r2SCAN+D3(BJ) run on HgCl (I4/mmm), +2% biaxial strain in the (100) plane, other dimensions held (remark: doubtful) finished: electron band mass = 0.78 mₑ
revTPSS run on Mg₃O₂Se (P3̄m1) finished: formation energy per atom = -2.00 eV/atom
PBE+D3(BJ) run on VSnS₃Se (P3m1), -2.4% [11̄00] uniaxial strain finished: magnetic moment = 0.18 μ_B/atom
PET-MAD-S 1.6 (machine-learned potential) run on NbSiC₂ (P3m1), under biaxial strain of +1% in the (0001) plane finished: mean atomic volume = 12.4 Å³/atom
PBEsol+D3(BJ) run on Ge₃Si₃N₈ (Pm), under uniaxial strain of +1% in the [001] direction, other dimensions fixed finished: electron band mass = 0.37 mₑ
PBE run on Ca₂HfSnO₆ (P4/mmm) (remark: doubtful) finished: directional harmonic mean hole mass ⟨1/m_h*⟩⁻¹ = 1.366 mₑ
r2SCAN run on InGaS₂, 2D slab, -0.5% in-plane biaxial strain finished: lowest Γ-point phonon frequency excluding acoustic modes (imaginary reported as negative) = 56.98 cm⁻¹
PBE run on SrPd₂As₂ (I4/mmm), in the unit cell of SrFe₂As₂ finished: average nearest-neighbour interatomic distance = 2.642 Å, average distance from the Pd site to its 4 nearest neighbors = 2.525 Å
SevenNet-0 (machine-learned potential) run on MnCu₃ (Cmmm) (remark: not the ground state) finished: mean atomic volume = 12.4 Å³/atom
HSE06@PBE run on HfZrSi₂O₈ (I4̄m2), under uniaxial strain of +2.4% in the [100] direction, other dimensions fixed finished: calculated band-gap energy = 6.71 eV
TPSS run on NaS (Pm3̄m) finished: average DOS within approximately ±0.2 eV of the Fermi level = 0.921 states/eV per atom, mean Fermi velocity ⟨v_F⟩ = 4.847 10⁵ m/s
PBE+U run on Ag2Mn3BiO8 (R-3m) finished: formation energy per atom = -1.45 eV/atom